ωB97M-V//r2SCAN+rVV10 predicts that the etch step (*Ge)2GeCl2 + Cl2(g) → (*Ge)GeCl3 + *GeCl (Cl2 breaking the Ge-Ge back bond; once the site has reacted with 1 Cl2) on 2×1-reconstructed Si0.5Ge0.5(100) surface, one Cl per dimer atom (at a site where one Ge atom starts bonded to Cl at 2.14, Cl at 2.25, Ge at 2.43, Ge at 2.53 Å, 1.22 nm² cell) (remark: r2SCAN+rVV10 missed its lab check on barriers; a lower path may exist; includes the strain of a crowded layer; one random arrangement of the alloy) has a reaction barrier with respect to the adsorbed reactant of 0.48 eV, a transition-state energy relative to the separated reactants of 0.29 eV, an Ea,rev of 2.72 eV and an effective barrier, defined as the largest rise from any state to a later state of 0.48 eV. ωB97M-V//r2SCAN+rVV10 gives the reaction C6H5FN* + H* → FC6H4NH2 at a full inhibitor layer of FC6H4NH2 (bound by FC6H4NH2 + OH* → C6H5NF* + H2O; 3.6 per nm²) on amorphous Al2O3 surface with an OH density of 7.2 nm⁻² (simulation cell cross-section 1.11 nm²) (remark: r2SCAN+rVV10 missed its lab check on layers' densities and losses; one patch of a glass that a learned potential made; the slab has a lower form) an activation barrier of 0.84 eV, a ΔEr (products adsorbed on the surface) of 0.08 eV, an E_rxn, separated final state of 1.40 eV and a desorption energy E_des of the gas-phase product of 1.32 eV. RPBE//r2SCAN+rVV10 gives the reaction OctSH → C8H17S* + H* (by S-H scission, on the surface's metal atoms; OctSH = 1-octanethiol) on TiN(100) (clean surface) (simulation cell cross-section 1.78 nm²) (remark: r2SCAN+rVV10 missed its lab check on barriers; a structure isn't fully relaxed; crowded by its periodic images) an energy barrier with respect to the adsorbed state of 0.84 eV and a transition-state energy relative to the separated reactants of 1.31 eV. rev-vdW-DF2//r2SCAN+rVV10 predicts that the reaction Ta(NMe2)5 → TaC8H23N4* + C2H6N* + H* (in which further bonds part too; Ta(NMe2)5 = pentakis(dimethylamido)tantalum) on bare Mo(110) (1.12 nm² cell) (remark: r2SCAN+rVV10 missed its lab check on barriers; a lower path may exist; other bonds change too; the adsorbed molecule has a nearly broken bond) has an energy barrier with respect to the adsorbed state of 0.27 eV. optB88-vdW//r2SCAN+rVV10 predicts that the reaction Hf(MeCp)2Me(OMe) → C14H19HfO* + H* (by C-H scission; Hf(MeCp)2Me(OMe) = methoxo(methyl)bis(methylcyclopentadienyl)hafnium) on bare Cu(111) (1.48 nm² cell) (remark: r2SCAN+rVV10 missed its lab check on barriers) has an energy barrier with respect to the adsorbed state of 1.42 eV and a transition-state energy relative to the separated reactants of 0.34 eV. r2SCAN+rVV10 predicts that the reaction Ru(C6H6)(chd·H)* + H2 → RuH(C6H6)* + chd·H2 on methylated amorphous SiO2 (a model of SiOCH), with 2.8 Si-CH3 and 1.4 OH per nm², carrying the product of O-H* + Ru(C6H6)(chd) → O-Ru(C6H6)(chd·H)* (simulation cell cross-section 1.45 nm²) (remark: not checked against measurements; a lower path may exist; an unconfirmed saddle; one patch of a glass that a learned potential made; the saddle may be that of another motion; the slab may have a lower form) has an energy barrier with respect to the adsorbed state of 1.43 eV and a transition-state energy relative to the separated reactants of 1.36 eV. ωB97M-V//r2SCAN+rVV10 predicts that the reaction O-Hf(NEtMe)3* + H2O → O-Hf(NEtMe)2(OH)* + HNEtMe (co-reactant's ligand exchange; following O-H* + Hf(NEtMe)4 → O-Hf(NEtMe)3* + HNEtMe; the grafted Hf is bonded to two O and one OH of the surface) on hydroxylated monoclinic-phase ZrO2 (001), bridging OH site density 7.5 per nm² (periodic surface cell, 1.07 nm²) (remark: r2SCAN+rVV10 missed its lab check on barriers; a higher saddle may lie on the way; the barrier may be largely the molecule's release from another site) has an activation energy with respect to the adsorbed reactant of 0.83 eV, a transition-state energy relative to the separated reactants of -0.11 eV and a barrier for the back reaction of the adsorbed products of 1.20 eV. HSE06-D3(BJ)//r2SCAN+rVV10 gives the reaction Br* + H* → HBr(g) (recombinative desorption) at two neighbouring top atoms (Ge-Br and Ge-H) on otherwise H-covered Ge(111) (1.25 nm² cell) (remark: r2SCAN+rVV10 missed its lab check on barriers; no saddle was found) an activation energy of 2.65 eV. rev-vdW-DF2//r2SCAN+rVV10 gives the reaction OH* + EtOH → OEt* + H2O (EtOH = ethanol) on amorphous Ta2O5 with 4.7 OH per nm² (1.27 nm² cell) (remark: r2SCAN+rVV10 missed its lab check on barriers; one patch of a glass that a learned potential made; the slab has a lower form) an energy barrier with respect to the adsorbed state of 0.67 eV and a transition-state energy relative to the separated reactants of -0.39 eV. r2SCAN+rVV10 predicts that the reaction HfCpCl3 → Hf(C5H5)Cl2* + Cl* (HfCpCl3 = trichloro(cyclopentadienyl)hafnium) on amorphous WO3 with 4.1 OH per nm² (a model of tungsten's native oxide) (1.46 nm² cell) (remark: this method missed its lab check on barriers; one patch of a glass that a learned potential made) has an energy barrier with respect to the adsorbed state of 1.23 eV and a transition-state energy relative to the separated reactants of 0.01 eV. RPBE//r2SCAN+rVV10 gives the reaction Hf(NMe2)4 → Hf(NMe2)3* + NMe2* (dissociative adsorption) on bare Pt(111) (1.07 nm² cell) (remark: r2SCAN+rVV10 missed its lab check on barriers; a higher saddle may lie on the way; crowded by its periodic images; its electronic state is in doubt; the saddle covers only a later part of the step) an activation energy with respect to the adsorbed reactant of 1.11 eV, a transition-state energy relative to the separated reactants of 0.91 eV and a reverse reaction barrier of 0.08 eV. HSE06-D3(BJ)//r2SCAN+rVV10 gives the reaction PH3(g) → PH2* + H* (dissociative adsorption; PH2 goes to the Si rest atom and H to the Si adatom) at an adatom and the nearest rest atom (bare Si and bare Si) on bare Si(111)-(2×2) surface with adatoms (periodic surface cell, 1.54 nm²) (remark: r2SCAN+rVV10 missed its lab check on barriers; the path was followed in a higher electronic state; the surface has already gained unpaired spins) an activation energy with respect to the adsorbed reactant of 0.26 eV. HSE06-D3(BJ)//r2SCAN+rVV10 predicts that the reaction SiHCl3(g) → SiHCl2* + Cl* (dissociative adsorption) at the two atoms of one dimer (bare Ge and bare Ge) on Ge0.875Sn0.125(001)-(2×1) with H background coverage around the reaction site, fully strained to Ge (−1.9%) (periodic surface cell, 2.56 nm²) (remark: r2SCAN+rVV10 missed its lab check on barriers; a barrierless path may exist; one random arrangement of the alloy) has an activation energy with respect to the adsorbed reactant of 0.43 eV, a transition-state energy relative to the separated reactants of -0.11 eV, a reverse reaction barrier of 1.64 eV and an energetic span of the reaction path (largest rise from any state to a later one) of 0.43 eV. r2SCAN+rVV10 gives the reaction Ru(C6H6)(chd·H)* + H2 → RuH(C6H6)(chd·H)* + H* (with that H on an atom that held the fragment) on amorphous Si3N4 with 4.3 NH2 and 4.3 NH per nm², carrying the product of N-H* + Ru(C6H6)(chd) → N-Ru(C6H6)(chd·H)* (1.16 nm² cell) (remark: not checked against measurements; a lower path may exist; its edge-sharing tetrahedra may be unusually reactive; one patch of a glass that a learned potential made; the precursor's own reaction is doubtful; the slab has a lower form) an energy barrier with respect to the adsorbed state of 0.42 eV, a transition-state energy relative to the separated reactants of 0.31 eV and a largest barrier from any local minimum along the path of 0.83 eV. rev-vdW-DF2 on r2SCAN+rVV10 geometries gives the reaction Si-CH3 + HF → Si-F + CH4 of one molecule with one Si-CH3 bond in porous methylated silica glass (SiCOH) containing two CH3 groups per three Si (modeled by Si27C18O45H54) (at the bond with the lowest TS energy found) (remark: barely checked against measurements; the glass is a bond-switching model; probably about 0.2 eV too low, to judge by coupled cluster on molecules) a barrier height from the molecule's lowest-energy configuration adjacent to the bond of 1.72 eV. rev-vdW-DF2//r2SCAN+rVV10 predicts that the reaction Hf(NMe2)4 → Hf(NMe2)3* + NMe2* (Hf(NMe2)4 = tetrakis(dimethylamido)hafnium) at a full inhibitor layer of aniline (bound by aniline → C6H6N* + ½ H2; 4.3 per nm²), less one molecule per cell, on NiAl(110) (clean surface) (simulation cell cross-section 0.92 nm²) (remark: not checked against measurements; a structure isn't fully relaxed; a surface atom is drawn up, over an unknown barrier; crowded by its periodic images; from a constrained structure, not a true saddle) has an energy barrier with respect to the adsorbed state of 2.68 eV.